Computed values

When perovskite SrTiO3 with 6 Hf for Ti in 8 formula units (one quasi-random cell, stress-free, space group P21, pseudocubic axes a ≤ b ≤ c, single domain at 0 K and fixed strain) is calculated with GGA-PBEsol (remark: the same calculation in r2SCAN+rVV10 missed its lab check; the cell is polar, so this may be a frozen ferroelectric's response; omits the quantum motion that keeps real SrTiO3 non-polar), the mean static permittivity is 41.5, the static permittivity along a is 48.6, the static permittivity along b is 44.0 and the static permittivity along c is 32.0.

We ran HSE on a substitutional Sn impurity (Sn_Te) in Te-I and found that its distance from the Sn atom to its nearest neighbour, Te (charge 0) is 2.88 Å, its displacement of the Sn atom from the lattice site (charge 0) is 0.17 Å, its distance from the Sn atom to its nearest neighbour, Te (charge -1) is 2.90 Å, its displacement of the Sn atom from the lattice site (charge -1) is 0.18 Å, its distance from the Sn atom to its nearest neighbour, Te (charge -2) is 2.92 Å and its displacement of the Sn atom from the lattice site (charge -2) is 0.19 Å.

We ran DLPNO-CCSD(T)/CBS//B3LYP-D4 plus ωB97M-V/SMD solvation on the aqueous cleavage of the Ge-Si bond of Ge(SiH3)(OH)2-SiH3 (a cluster model of SiGe) by F⁻ (3 further explicit waters, etchant at 1 mol/L, associative path) (remark: this method missed its lab check) and found that its Gibbs energy of the product complex relative to the separated reactants (25 °C) is 21.1 kJ/mol.

When LuOs2 (P63/mmc, hexagonal) is calculated with PBEsol + Boltzmann transport (remark: the same calculation in r2SCAN missed its lab check; the mean free path is too short for Boltzmann transport to be reliable), the phonon-limited resistivity at 673 K (along a) is 200 μΩ cm, the phonon-limited resistivity at 673 K (along c) is 87.5 μΩ cm and the phonon-limited resistivity at 673 K (averaged over directions) is 140 μΩ cm.